PET-MAD-S 1.6 (machine-learned potential) gives CdGa4P4Se (space group R3m) a bulk modulus of 71 GPa.